Calculated properties

Compound; System; Functional; Remark; Stable charge state at the Si VBM [e]; Thermodynamically stable charge state for E_F at the Si CBM [e]
N on O's site near the interface of SiO2 on Si(001); 0.3 Å from interface 2 into the Si, bonded to 2 Si atoms; HSE06 hybrid DFT; "one site in one model; shallow levels aren't counted; includes a wider rearrangement of the stack; its depth differs with its charge"; 1; -1